* Ca4RuO6 [R-3c], (10-11) surface: r²SCAN surface energy 1.25 J/m²
* Ag2GeS3 [Cmc21], (310) surface: r²SCAN+rVV10 (remark: perhaps lowered by a distortion) surface energy 0.45 J/m²
* Ba11In6O3 [I4/mcm], (110) surface: r²SCAN surface energy 0.53 J/m²
* IrBi2 [P21/c], (001) surface: r²SCAN+rVV10 surface energy 1.08 J/m²
* BaCu3Si2 [Cmcm], (221) surface: r²SCAN surface energy 0.92 J/m²
* Ta3Ru5B2 [P4/mbm], (310) surface: r²SCAN surface energy 3.18 J/m²
* Gd2Pd2In [P4/mbm], (100) surface: r²SCAN surface energy 1.27 J/m²
* beta-NaFeO2-type MgSnN2, (001) surface: r²SCAN+rVV10 (remark: may be polar) surface energy 2.38 J/m²